DFT results

1. Pt$_{3}$Pd$_{3}$Si$_{8}$ (P2/m): WC (remark: doubtful: it includes the strain energy of another functional's geometry) energy of formation -0.48 eV per atom
2. CuLiPb$_{2}$S$_{2}$F$_{2}$ (P-4m2): r2SCAN mean electron mass 0.40 electron masses
3. GaFeMn$_{2}$ (F-43m): r2SCAN (remark: doubtful; without LO-TO splitting) top optical phonon 275 cm⁻¹
4. Au$_{2}$CaGeS$_{2}$Se$_{2}$ (C2), -1.2% biaxial strain in the (100) plane: PBE0 calculated smallest direct gap 2.942 eV
5. ZnCd$_{2}$Se$_{2}$Te (I-4m2): evGW0@r²SCAN calculated band gap 1.76 eV
6. GaPt$_{3}$Y$_{4}$ (Pmm2), +2% biaxial strain in the (001) plane, other dimensions held: r2SCAN mean distance to the nearest neighbour 2.894 Å, shortest distance from Ga to its first shell of neighbours 2.775 Å, longest distance from Ga to its first shell of neighbours 3.144 Å
7. Sr2CuO2I (R-3m), -0.8% biaxial strain in the (0001) plane: r2SCAN volume 23.8 Å³ per atom
8. MnC₁₈N₅H₁₆O₄ (P-1), under uniaxial strain of +3% in the [001] direction: LDA+U largest spin moment on one atom 3.722 μB